Simulation summary

- diffusion of the Co self-interstitial along the coincidence interface of B20 CoSi(001) with Ti(0001), matched at 6:15 surface cells, rotated by 0°, Ti strained by 3.4% and -0.5%: RPBE (remark: the same calculation in r2SCAN missed its lab check; an idealized interface; not relaxed in its magnetic state; the interface was relaxed in a higher electronic state) segregation energy referenced to the identical defect in bulk CoSi (negative values favor segregation) -4.37 eV